Task: estimate the r2SCAN+rVV10 result for a 5-atom Bi cluster on β-Si3N4(10-10) with 4.5 NH2 and 4.5 NH per nm² (lowest flat-lying form).
Answer: shortest Bi-Bi distance in the cluster 2.82 Å, shortest adsorbate–H(surface) distance 3.03 Å, sum of the Bader charges of the cluster atoms 0.03 e, sum of the Hirshfeld spin moments of the cluster atoms 0.9 μB and cluster/support interaction energy with the isolated cluster kept at its adsorbed geometry (positive for attraction) 0.81 eV